Crystal; Case; Functional; Remark; Result
amorphous InGaZnO4 of low density (5.53 g/cm³); "In atom (bonded to 5 O; to 6 O without the defect; 2.45 Å from the defect) at an O vacancy holding one H (charge +1; as H on metal; the missing O was bonded to 3 In and 1 Ga; nearest metals Ga at 1.9 Å, In at 2.5 Å, In at 2.5 Å, In at 2.6 Å and Ga at 3.3 Å)"; LAK on r2SCAN geometries; "such values missed their lab check, which had only other elements; a learned potential made the glass"; ¹¹⁵In nuclear quadrupole coupling constant (C_Q) 416 MHz
TiI4 adsorbed on Ru(0001) precovered with 1 ML H in fcc hollows; not dissociated, surface concentration 0.99E14 cm-2; r2SCAN+rVV10; -; "net atoms-in-molecules (Bader) charge on the adsorbate 0.00 e; ΔWF on adsorption -0.04 eV"
Si–O bond cleavage in Si(OH)3-OSn(OH)3 (tin silicate cluster model) by H3PO4 in aqueous solution; microsolvated by 3 extra waters, 1 mol/L etchant, associative route; ωB97M-V/SMD//B3LYP-D4; "this method missed its lab check; includes the metal's uptake of water; the metal may hold too few waters; forms with a further bridge, which can be much lower, were left out"; "Gibbs free energy of association of the separated reactants into the reactant complex at 25 °C -40.1 kJ/mol; G_rel of the 1st TS (forming Si–O bond, 25 °C, zero at separated reactants) -6.8 kJ/mol; relative free energy ΔG of the adduct IM1 at 25 °C (separated reactants taken as zero) -11.8 kJ/mol; relative free energy of the second transition structure (H transfer) at 25 °C, with the sum of the isolated reactants set to zero -3.0 kJ/mol; free energy of intermediate 2 (an adduct) with respect to the isolated reactants at 25 °C -8.7 kJ/mol; free energy of adduct intermediate IM3 with respect to the isolated reactants at 25 °C 11.6 kJ/mol"
adlayer of CoCp on Co(0001); surface cell area 0.85 nm²; optB88-vdW//rev-vdW-DF2; "not checked against measurements; lies above a mixture of thinner and denser layers in rev-vdW-DF2"; integral formation energy per adsorbate at 2.4 nm⁻², Co(s)/CH4(g)/H2(g) references 5.28 eV
TiN(111), with a full layer of NH in the places of the next N; "C atom (in C6H18HfN3; bonded to 3 H and N; one of 6 alike) of the adsorbed product of the step N-H* + Hf(NMe2)4 → N-Hf(NMe2)3* + HNMe2, coverage 1.08 per nm²"; PBEsol ΔSCF on r2SCAN+rVV10 geometries; "not checked against measurements; an idealized termination; the product may have lower forms; the hole is probably overscreened in this small cell"; chemical shift of the carbon 1s binding energy relative to C with 3 H and one N as neighbours in TDMAH vapour, with the surface's pre-adsorption work function added -2.63 eV
hydrogen-free a-SiOC containing 9 at.% carbon (Si42C10O64 cell); reaction Si-O + HCl → Si-Cl + H-O of one molecule with one Si-O bond, scission of a representative 1.63 Å bond, with 4 O around the attacked silicon and 2 Si subtending 134° at the leaving oxygen; PBE0-D3(BJ) on r2SCAN+rVV10 geometries; "the same calculation in r2SCAN+rVV10 missed its lab check on reaction energies; the glass is a bond-switching model; the attacked bond doesn't fully break"; reaction energy relative to the gas-phase molecule and the pristine glass (negative = exothermic) 1.01 eV
In at the Σ13 (320)[001] symmetric tilt grain boundary in fcc Cu; one solute atom per 0.69 nm²; r2SCAN; not checked against measurements; solute energy at the fracture surface, left in place after cleavage, relative to substitutional solution in bulk Cu (negative = segregates) -1.29 eV
gaseous GaCl(NH3); name: amminechlorogallium; binary-encounter-Bethe (BEB) theory on Hartree-Fock orbitals with an ωB97M-V threshold; not checked against measurements; "electron-impact total ionization cross section (TICS) at 10 eV 0.267 Å²; electron-impact total ionization cross section (TICS) at 12 eV 0.868 Å²; electron-impact total ionization cross section (TICS) at 15 eV 2.28 Å²; electron-impact total ionization cross section (TICS) at 20 eV 4.47 Å²; electron-impact total ionization cross section (TICS) at 30 eV 7.28 Å²; electron-impact total ionization cross section (TICS) at 50 eV 9.43 Å²"